Calculated properties

| Compound | System | Functional | Remark | Result |
|---|---|---|---|---|
| Si(100)-(2×1):H with one H on each dimer atom | etch step (*Si)2(*SiH)SiH + H2O2(g) → (*Si)(*SiH)SiH(OH) + *Si(OH) (H2O2 breaking the Si-Si back bond), surface area of 1.18 nm² per cell | r2SCAN+rVV10 | not checked against measurements | adsorption energy before reaction (negative if bound) -0.30 eV; ΔE from the separated reactants to the product -4.17 eV |
| α-cristobalite SiO₂(101) surface with a single-silanol density of 4.9 nm⁻² | reaction O-Zr(NEtMe)3* + NH3 → O-Zr(NH2)(NEtMe)2* + HNEtMe (co-reactant's ligand exchange; following O-H* + Zr(NEtMe)4 → O-Zr(NEtMe)3* + HNEtMe; the grafted Zr is bonded to one O and one OH of the surface), A = 1.63 nm² per surface cell | ωB97M-V//r2SCAN+rVV10 | not checked against measurements | adsorption energy before reaction (negative if bound) -0.70 eV; net reaction energy including product desorption, from separated reactants to separated products 0.60 eV; E_rxn at the most stable site found (separated products vs. separated reactants) -0.02 eV; energy change from separated reactants to products still adsorbed on the surface -0.27 eV; E_des of the gaseous product 0.87 eV |